{"compound": "Ba3Zr2O7", "space_group": "I4/mmm, No. 139", "method": "r²SCAN", "mean electron effective mass [m_e]": 0.55}
{"compound": "CsAgO", "space_group": "I4/mmm, No. 139", "system": "same cell size and shape as CsAuO", "method": "CAM-B3LYP", "bulk modulus [GPa]": 24}
{"compound": "InGaSSe", "space_group": "Pmn21, No. 31", "system": "+2% (001) biaxial strain", "method": "GGA-PBEsol", "remark": "doubtful: it relaxed to a cell whose proportions differ from the given one's by over 8%", "theoretical smallest direct gap [eV]": 1.212}
{"compound": "Ca2AlNbO6", "space_group": "Fm-3m", "method": "WC", "remark": "doubtful: it includes the strain energy of another functional's geometry", "formation energy [eV/atom]": -3.13}